First-principles data

a hydrogen-like model (on r2SCAN's band mass) predicts that Mg_i in Mg2GaSbN4 (Pmn21) (remark: a hydrogen-like estimate) has a donor energy level below the bottom of the conduction band of 0.03 eV and a depth of the defect's deepest level from the nearer band edge of 0.14 eV.
r2SCAN, against HSE06's band edges gives F_i in InAlN2 (Pmc21) a donor energy level below the bottom of the conduction band of 1.75 eV, an acceptor transition level relative to the valence band maximum of 0.84 eV and a depth of the defect's deepest level from the nearer band edge of 0.84 eV.
a hydrogen-like model (on r2SCAN's band mass) predicts that Mg_i in InGa7As8 (F-43m) (remark: a hydrogen-like estimate) has a donor energy level below the bottom of the conduction band of 0.00 eV and a depth of the defect's deepest level from the nearer band edge of 0.02 eV.
r2SCAN, against HSE06's band edges gives Fe_As in MgAs2 (I4122) a donor energy level below the bottom of the conduction band of 1.17 eV, an acceptor transition level relative to the valence band maximum of 1.45 eV, a depth of the defect's deepest level from the nearer band edge of 0.32 eV, a defect-related photoluminescence (PL) peak energy of 0.81 eV and a defect capture barrier Eb (classical) of 0.46 eV.
r2SCAN+rVV10, against HSE06's band edges gives a substitutional vanadium impurity at the arsenic site in α-tetraarsenic tetrasulfide a donor energy level below the bottom of the conduction band of 1.83 eV, an acceptor transition level relative to the valence band maximum of 1.46 eV and a depth of the defect's deepest level from the nearer band edge of 0.79 eV.
r2SCAN, against HSE06's band edges gives interstitial Cl in Ga8SbAs7 (F-43m) a donor energy level below the bottom of the conduction band of 0.33 eV, an acceptor transition level relative to the valence band maximum of 0.58 eV and a depth of the defect's deepest level from the nearer band edge of 0.33 eV.
a hydrogen-like model (on r2SCAN+rVV10's band mass) predicts that interstitial Zn in Bi2GeS4 (R-3m) (remark: a hydrogen-like estimate) has a donor energy level below the bottom of the conduction band of 0.00 eV and a depth of the defect's deepest level from the nearer band edge of 0.00 eV.
a hydrogen-like model (on r2SCAN+rVV10's band mass) predicts that interstitial Be in In7GaP8 (F-43m) (remark: a hydrogen-like estimate) has a donor energy level below the bottom of the conduction band of 0.01 eV and a depth of the defect's deepest level from the nearer band edge of 0.04 eV.
r2SCAN, against HSE06's band edges predicts that interstitial Mg in Sr2Ga2O5 (Pbca) has a donor energy level below the bottom of the conduction band of 1.08 eV and a depth of the defect's deepest level from the nearer band edge of 1.08 eV.
r2SCAN, against HSE06's band edges gives Mg_i in HfGe2O6 (C2/c) a donor energy level below the bottom of the conduction band of 2.09 eV and a depth of the defect's deepest level from the nearer band edge of 2.09 eV.
r2SCAN, against HSE06's band edges gives interstitial B in MgO (Fm-3m) a donor energy level below the bottom of the conduction band of 2.07 eV, an acceptor transition level relative to the valence band maximum of 5.28 eV and a depth of the defect's deepest level from the nearer band edge of 2.07 eV.
r2SCAN+rVV10, against HSE06's band edges predicts that Cl_i in AgMg2GaTe4 (I-42m) has a donor energy level below the bottom of the conduction band of 1.44 eV, an acceptor transition level relative to the valence band maximum of 0.76 eV and a depth of the defect's deepest level from the nearer band edge of 0.76 eV.
r2SCAN+rVV10, against HSE06's band edges gives Li_i in Mg3CdTe4 (P-43m) a donor energy level below the bottom of the conduction band of 0.19 eV, an acceptor transition level relative to the valence band maximum of 2.56 eV and a depth of the defect's deepest level from the nearer band edge of 0.19 eV.
a hydrogen-like model (on r2SCAN's band mass) gives Na_i in Al2CO (aluminum monoxycarbide) (R-3m) (remark: a hydrogen-like estimate) a donor energy level below the bottom of the conduction band of 0.02 eV and a depth of the defect's deepest level from the nearer band edge of 0.02 eV.
r2SCAN, against HSE06's band edges predicts that C_i in Al2SiTe (I-42d) has a donor energy level below the bottom of the conduction band of 0.61 eV, an acceptor transition level relative to the valence band maximum of 0.99 eV and a depth of the defect's deepest level from the nearer band edge of 0.61 eV.
r2SCAN+rVV10, against HSE06's band edges predicts that As_S in Ge4SeS3 (P-1) has a donor energy level below the bottom of the conduction band of 1.50 eV, an acceptor transition level relative to the valence band maximum of 0.14 eV and a depth of the defect's deepest level from the nearer band edge of 0.14 eV.